Simulation summary

HSE06-D3(BJ)//r²SCAN+rVV10 gives the etch step (*O)SiCl3 + HCl(g) + H2O(g) → *OH + H2O(g) + SiCl4(g) (HCl breaking the last Si-O back bond, with H2O as the proton's relay; once the site has reacted with 1 HCl) on hydroxylated (0001) surface of α-quartz SiO<sub>2</sub> with 9.7 geminal Si-OH groups per nm² (simulation box with 1.44 nm² in-plane area) (remark: r2SCAN+rVV10 missed its lab check on barriers; a lower adsorbed state, with the proton already passed, may exist) an activation barrier (from the adsorbed state) of 1.33 eV.